First-principles data

Task: estimate the MACE-MPA-0 (machine-learned potential) result for Rb<sub>2</sub>Ag<sub>2</sub>SeTe in P-6m2.
Answer: softest optical mode frequency at q = 0 (negative if unstable) 32.19 cm-1

Task: estimate the SevenNet-l3i5 (machine-learned potential) result for Lu<sub>2</sub>Pt<sub>2</sub>Al in Immm.
Answer: softest optical mode frequency at q = 0 (negative if unstable) 52.20 cm-1

Q: What does PBEsol give for Li<sub>4</sub>NCl in R-3m (-0.5% biaxial strain in the (0001) plane)?
A: The softest optical mode frequency at q = 0 (negative if unstable) is 138.7 cm-1, the lattice thermal conductivity (κ<sub>xx</sub> + κ<sub>yy</sub> + κ<sub>zz</sub>)/3 at 300 K is 3.388 W/m-K, the 300 K lattice thermal conductivity (LTC) transverse to the c axis is 3.713 W/m-K, the κ<sub>ph</sub> ∥ c at 300 K is 2.737 W/m-K and the directionally averaged lattice thermal conductivity at 300 K without isotope scattering is 3.427 W/m-K.

Task: estimate the PET-OMat-S (machine-learned potential) result for HfZn<sub>3</sub> in Pm-3m.
Answer: softest optical mode frequency at q = 0 (negative if unstable) 94.66 cm-1

Q: What does PET-OMat-S (machine-learned potential) give for CaRu<sub>2</sub>GeAs in I4mm?
A: The softest optical mode frequency at q = 0 (negative if unstable) is 132.7 cm-1.

Q: What does MACE-MPA-0 (machine-learned potential) give for SrLaAu<sub>2</sub>Ga<sub>2</sub> in P-3m1?
A: The softest optical mode frequency at q = 0 (negative if unstable) is 54.11 cm-1.

Q: What does r2SCAN give for BaCaBiF in P4/nmm?
A: The softest optical mode frequency at q = 0 (negative if unstable) is 40.62 cm-1.

Q: What does PET-OMat-S (machine-learned potential) give for CaMgZn in I4mm?
A: The softest optical mode frequency at q = 0 (negative if unstable) is 131.0 cm-1.

Q: What does SG4 give for Pt<sub>6</sub>AuSb in Fm-3m?
A: The softest optical mode frequency at q = 0 (negative if unstable) is 30.56 cm-1.

Q: What does AM05 give for Hf<sub>3</sub>TiRh<sub>4</sub>As<sub>4</sub> in P-43m?
A: The softest optical mode frequency at q = 0 (negative if unstable) is 114.8 cm-1.

Task: estimate the PET-OMAD-S (machine-learned potential) result for LuNbGe4 in Amm2 (on the lattice of LuHfGe4).
Answer: softest optical mode frequency at q = 0 (negative if unstable) 75.16 cm-1

Q: What does r2SCAN+rVV10 give for KGaSSe in C2/m?
A: The softest optical mode frequency at q = 0 (negative if unstable) is -46.87 cm-1.